HfZr3Sn2N2 (space group P3m1), neutral Zr-on-Hf antisite, 32-atom cell, from the pure elements; r²SCAN; formation energy -0.26 eV